r2SCAN-D4//ωB97X-D3(BJ) run on gas-phase dissociative electron attachment e⁻ + CoCp(py) → Co(py) + Cp⁻, py: pyridine (remark: not checked against measurements) finished: thermochemical threshold at 0 K = 2.10 eV
DFT-HSE06 run on AlN, defect pair of the N vacancy and Zn incorporated on the Al sublattice, charge +1, spin 1/2, about Cs symmetry, nucleus: N with 4 Al at 1.84 to 1.92 Å, 1.84 Å from the atom with the most spin, mean of 2 alike finished: integrated p spin density inside the atomic PAW sphere = 0.015 electrons